We ran r²SCAN on an O atom (bonded to 2 In, 1 Ga and 1 Zn; 3.98 Å from the defect) at interstitial H (charge -1; as a hydroxyl; nearest metals In at 2.6 Å, Ga at 2.6 Å, Ga at 3.1 Å, In at 3.3 Å and Ga at 3.4 Å) in low-density non-crystalline InGaZnO4 (mass density 5.53 g/cm³) (remark: such values missed their lab check; a learned potential made the glass; metals trap two of the electrons, and in HSE06 such forms are almost never as stable as charge +1) and found that its C_Q (e²qQ/h) of ¹⁷O is -2.16 MHz and its EFG tensor asymmetry is 0.39.